formula, symmetry, system, method, work function Φ [eV]
(001) monoclinic MnAl₄ surface, Cm, "outermost layer 2 Al, subsurface Al, 2 Al and 2 Mn", DFT-r2SCAN, 4.11
(101̄0) hexagonal YAgSi surface, P6̄2m, "outermost layer a half layer of Ag, subsurface YAgSi", DFT-r2SCAN, 3.70
(001) orthorhombic VRh₂Zn surface, Pmmm, "outermost layer 2 Zn, subsurface Rh", DFT-r2SCAN, 3.42
(101) tetragonal ErMn₂Si₂ surface, I4/mmm, "outermost layer Mn, subsurface Si", DFT-r2SCAN, 4.09